Nb3Rh (Fm-3m); r²SCAN; NN Nb–Nb separation: 2.79 angstrom; shortest Nb–Rh distance: 2.79 angstrom
Cs2Te3 (Cmc21); r2SCAN+rVV10; NN Te–Te separation: 2.80 angstrom; shortest Cs–Te distance: 3.80 angstrom